tetragonal Ta6VOs (I4/mmm, #139) / DFT-r2SCAN / N(E_F) 0.76 per eV per atom
orthorhombic AuCrSnSe3 (Cmcm, #63) / DFT-r2SCAN / N(E_F) 0.23 per eV per atom
tetragonal Hf4NiSi (I422, #97) / DFT-r2SCAN / N(E_F) 0.98 per eV per atom
tetragonal Pd9Au2Zn (P4/mmm, #123) / DFT-r2SCAN / N(E_F) 1.09 per eV per atom